Computed values

Task: estimate the HISS result for an O vacancy with 2 N in place of 2 O beside it near the interface of Al2O3 on cation-terminated In0.5Ga0.5As(001) (0.1 Å into the In0.5Ga0.5As from interface 1, the upper cation-terminated (001) face of In0.5Ga0.5As against Al2O3) (remark: one site in one model; one charge is only metastable; the same calculation in HSE06 missed its lab check).
Answer: defect transition level (+2/+1) above EV of In0.5Ga0.5As -0.36 eV, defect transition level (+2/0) above EV of In0.5Ga0.5As -0.42 eV and defect transition level (+1/0) above EV of In0.5Ga0.5As -0.48 eV